Simulation summary

## In₄Se₃S in No. 12, ultrathin sheet, 2 layers
PET-MAD-S 1.6+D3(BJ) (machine-learned potential) results
cleaving energy: 0.3 J/m²

## HfZrSn4S8Se4 in Cm
PBE+D3(BJ) results
mean atomic volume: 23 Å3/atom

## PbS, (110)-oriented film, about 8 Å thick
HSE06 results
electron affinity: 3.1 eV

## (010) AgAu₃ surface in No. 12, 5.7 Å film
PBEsol results
surface energy: 1.2 J/m²

## CuRb₅Se₃ in No. 157, antimony replacing selenium (Sb(Se)), 1 in 9
PET-OMat-S (machine-learned potential) results
energy of substitution: 2.2 eV

## Zn₅CdS₆ in No. 156
PBEsol results
lattice parameter along the a axis: 3.832 Å
unit-cell parameter c: 18.96 Å

## Al₈Cu₃Rh in No. 5
WC results
density of states N(E) averaged over approximately E_F ± 0.4 eV: 0.369 states/eV per atom

## Ni2ZnGe in Fm-3m, neutral Zn vacancy, 32-atom cell, from the pure elements
PET-OMat-S (machine-learned potential) results
defect formation energy: 0.7 eV